Simulation summary

Bi₈Se (P2₁/m, No. 11) was studied in r²SCAN+rVV10, where its magnetic moment per atom equals 0.00 Bohr magnetons per atom.